Computed values

According to r2SCAN meta-GGA, Zr4MoCu3 (space group P4/mmm, #123) has a dNN(Zr–Cu) of 2.84 Å and a dNN(Zr–Mo) of 2.84 Å. At the r2SCAN meta-GGA level, CaNiAs (space group I4_1md, #109) shows a dNN(Ni–As) of 2.32 Å and a dNN(Ca–Ni) of 3.05 Å.